First-principles data

## InGaZnO4 in the amorphous state, O atom (bonded to 3 In and 1 Ga; 3.40 Å from the defect) at an O vacancy with one H 3.5 Å away (charge -1; as H on metal; the missing O was bonded to 3 In and 1 Ga; the metals nearest to the vacant site are In at 1.6 Å, In at 1.8 Å, In at 2.2 Å, Zn at 3.5 Å and Ga at 3.6 Å)
HSE06 on r2SCAN geometries results
remark: such values missed their lab check; a learned potential made the glass; metals trap two of the electrons, and in HSE06 such forms are almost never as stable as charge +1
¹⁷O C_Q: 1.69 MHz

## amorphous Ga-Zn oxide (Ga:Zn = 1:1), O atom (bonded to 1 Ga and 2 Zn; 2.74 Å from the defect) at interstitial H (charge +1; as a hydroxyl; nearest metals Ga at 2.4 Å, Zn at 2.5 Å, Ga at 2.6 Å, Zn at 3.1 Å and Zn at 3.1 Å)
LAK on r2SCAN geometries results
remark: such values missed their lab check; a learned potential made the glass; includes a lasting rearrangement of the glass
¹⁷O C_Q: 4.24 MHz

## amorphous Ga-Zn oxide (Ga:Zn = 2:1), O atom (bonded to 2 Ga and 1 Zn at 1.81 to 2.09 Å), defect-free, quenched sample 3
LAK on r2SCAN geometries results
remark: such values missed their lab check; a learned potential made the glass
¹⁷O C_Q: 5.43 MHz

## amorphous oxide with a metal composition of In:Ga:Zn = 2:3:1, O atom (bonded to 2 In, 1 Ga and 1 Zn at 2.02 to 2.21 Å), defect-free quenched configuration #3
LAK on r2SCAN geometries results
remark: such values missed their lab check; a learned potential made the glass
¹⁷O C_Q: -1.99 MHz

## amorphous oxide with a metal composition of In:Ga:Zn = 1:4:1, O atom (bonded to 3 Ga at 1.84 to 1.91 Å) (the 2nd highest in coupling of 3 such), defect-free quenched configuration #4
LAK on r2SCAN geometries results
remark: such values missed their lab check; a learned potential made the glass
¹⁷O C_Q: 5.70 MHz

## amorphous ternary oxide containing indium and zinc in a mole ratio of 5 to 1, O atom (bonded to 4 In; 3.92 Å from the defect) at interstitial H (charge -1; as a hydroxyl; nearest metals Zn at 2.5 Å, In at 2.6 Å, In at 2.6 Å, In at 2.7 Å and In at 3.1 Å)
LAK on r2SCAN geometries results
remark: such values missed their lab check; a learned potential made the glass; it may ionize in a larger cell; metals trap two of the electrons, and in HSE06 such forms are almost never as stable as charge +1; includes a lasting rearrangement of the glass
¹⁷O C_Q: 2.42 MHz

## amorphous ternary oxide containing indium and zinc in a mole ratio of 1 to 2, O atom (bonded to 3 In and 1 Zn at 1.96 to 2.59 Å), defect-free quenched configuration #4
LAK on r2SCAN geometries results
remark: such values missed their lab check; a learned potential made the glass
¹⁷O C_Q: 2.26 MHz

## amorphous ternary oxide containing indium and zinc in a mole ratio of 1 to 3, O atom (bonded to 2 In and 2 Zn; 3.50 Å from the defect) at an O vacancy (charge 0; the missing O was bonded to 3 In and 1 Zn; nearest metals In at 1.8 Å, In at 2.0 Å, Zn at 2.5 Å, In at 2.7 Å and In at 3.5 Å)
HSE06 on r2SCAN geometries results
remark: such values missed their lab check; a learned potential made the glass; it may ionize in a larger cell
¹⁷O C_Q: -1.56 MHz

## amorphous oxide with a metal composition of In:Ga:Zn = 1:1:2, O atom (bonded to 1 In, 1 Ga and 2 Zn; 3.48 Å from the defect) at interstitial H (charge +1; as a hydroxyl; nearest metals Zn at 2.4 Å, In at 2.6 Å, In at 2.7 Å, Zn at 2.9 Å and Zn at 3.0 Å)
r²SCAN results
remark: such values missed their lab check; a learned potential made the glass
¹⁷O C_Q: -1.49 MHz
EFG asymmetry parameter η: 0.34

## amorphous Ga-Zn oxide (Ga:Zn = 1:5), O atom (bonded to 1 Ga and 2 Zn; to 1 Ga and 3 Zn without the defect; 2.85 Å from the defect) at an O vacancy holding two H (charge 0; as two H on metals; the missing O was bonded to 1 Ga and 3 Zn; nearest metals Ga at 1.8 Å, Zn at 2.0 Å, Zn at 2.7 Å, Zn at 2.8 Å and Zn at 3.1 Å)
r²SCAN results
remark: such values missed their lab check; a learned potential made the glass
¹⁷O C_Q: 2.89 MHz
EFG asymmetry parameter η: 0.30

## amorphous oxide with a metal composition of In:Ga:Zn = 2:1:3, O atom (bonded to 1 In, 1 Ga and 2 Zn; 3.45 Å from the defect) at two interstitial H from a split H2 (charge 0; as one H on metal and a hydroxyl; the metals nearest to either H are Zn at 1.7 Å, Zn at 1.8 Å, Zn at 2.2 Å, In at 2.6 Å and In at 2.8 Å)
HSE06 on r2SCAN geometries results
remark: such values missed their lab check; a learned potential made the glass
¹⁷O C_Q: -2.13 MHz

## In2O3 in the amorphous state, O atom (bonded to 3 In at 2.09 to 2.16 Å) (the lower in coupling of 2 such), defect-free quenched configuration #7
r2SCAN with semicore states results
remark: such values missed their lab check; a learned potential made the glass; the sign means little, as η is near 1
¹⁷O C_Q: -3.20 MHz

## amorphous oxide with a metal composition of In:Ga:Zn = 3:2:1, O atom (bonded to 2 In and 2 Ga; 2.38 Å from the defect) at interstitial H (charge -1; as a hydroxyl; nearest metals In at 2.6 Å, In at 2.6 Å, Ga at 2.7 Å, In at 2.7 Å and Ga at 3.0 Å)
r²SCAN results
remark: such values missed their lab check; a learned potential made the glass; it may ionize in a larger cell; metals trap two of the electrons, and in HSE06 such forms are almost never as stable as charge +1
¹⁷O C_Q: 2.71 MHz
EFG asymmetry parameter η: 0.26

## amorphous In-Ga oxide (In:Ga = 1:2), O atom (bonded to 3 Ga at 1.82 to 1.95 Å), defect-free, quenched sample 7
r2SCAN with semicore states results
remark: such values missed their lab check; a learned potential made the glass
¹⁷O C_Q: 5.45 MHz

## amorphous ternary oxide containing indium and zinc in a mole ratio of 2 to 1, O atom (bonded to 3 In and 1 Zn; 2.85 Å from the defect) at an O vacancy holding one H (charge +1; as H on metal; the missing O was bonded to 3 In; nearest metals In at 2.0 Å, In at 2.3 Å, In at 3.4 Å, In at 3.6 Å and In at 3.8 Å)
LAK on r2SCAN geometries results
remark: such values missed their lab check; a learned potential made the glass
¹⁷O C_Q: 3.21 MHz

## amorphous Ga2O3, O atom (bonded to 3 Ga; 3.19 Å from the defect) (the lower in coupling of 2 such) at interstitial H (charge -1; as a hydroxyl; nearest metals Ga at 2.4 Å, Ga at 2.5 Å, Ga at 2.6 Å, Ga at 2.6 Å and Ga at 2.9 Å)
HSE06 on r2SCAN geometries results
remark: such values missed their lab check; a learned potential made the glass; metals trap two of the electrons; includes a lasting rearrangement of the glass
¹⁷O C_Q: 3.14 MHz